DFT results

* underdense amorphous InGaZnO4 of density 4.75 g/cm³, O atom (bonded to 2 In and 2 Zn; 3.27 Å from the defect) at interstitial H (charge -1; as H on metal; nearest metals In at 1.9 Å, In at 1.9 Å, Ga at 3.2 Å, Ga at 3.2 Å and Zn at 3.3 Å): HSE06 on r²SCAN geometries (remark: such values missed their lab check; a learned potential made the glass; usually not the lowest form at this charge; includes a lasting rearrangement of the glass) C_Q(¹⁷O) 4.43 MHz